Computed values

When niobium arsenide (NbAs) in #109 (on the lattice of NbP) is calculated with PBE, the VRH shear modulus G is 100.7 GPa, the VRH Young's modulus is 266.6 GPa, the elastic tensor component C11 is 390.8 GPa, the elastic tensor component C12 is 221.7 GPa, the elastic tensor component C13 is 189.8 GPa and the elastic tensor component C33 is 305.9 GPa. We ran rev-vdW-DF2 on B₂NP in #187 and found that its VRH shear modulus G is 42.73 GPa, its VRH Young's modulus is 110.5 GPa, its elastic tensor component C11 is 436.7 GPa, its elastic tensor component C12 is 230.0 GPa, its elastic tensor component C13 is -1.04 GPa and its elastic tensor component C33 is 29.97 GPa.